Calculated properties

[r2SCAN] cubic InAl3As4 (space group No. 215), Pt replacing In (Pt_{In}), ordered alloy: minimum Pt–As interatomic distance in charge state +2 = 2.45 Å, off-center displacement of Pt (charge state +2) = 0.04 Å, minimum Pt–As interatomic distance in charge state -2 = 2.46 Å, off-center displacement of Pt (charge state -2) = 0.01 Å, minimum Pt–As interatomic distance in charge state -3 = 2.47 Å, off-center displacement of Pt (charge state -3) = 0.55 Å